Calculated properties

Within r2SCAN+rVV10, a vacuum-separated HfO$_2$ (001) slab containing 6 cation planes and constructed from the non-centrosymmetric orthorhombic structure (space group Pca2_1) (polar c axis, 2 O replaced by NH per 26 Å² cell on each surface, faces labeled by the as-cut polarization) (remark: not checked against measurements; the film left that phase as it relaxed, and what it became depends on the search; rough, as the bare film leaves this phase) is found to have a ΔE$_{rxn}$ of the bare slab with NH$_3$, evolving H$_2$O, per O exchanged for NH (negative if exothermic) of 1.048 eV.